crystal; symmetry; system; theory; density of states within about 0.2 eV of the Fermi level [states/eV per atom]
WNbHf2C4(010) slab; #12; film 7.9 angstroms in thickness; DFT-PBEsol; 0.399